Crystal & Symmetry & Case & Method & Remark & Result \\
\hline
TiAu2Cu & P4/mmm & (110) surface, 8.4 Å film & EAM (force field) & - & γ$_{surf}$ 1.21 J m-2 \\
cubic LaAuCu$_{4}$ & F$\bar{4}$3m & point defect Pt$_{\mathrm{Au}}$, sublattice concentration 1/4 & WC & doubtful: it includes the strain energy of another functional's geometry & substitutional energy -0.18 eV \\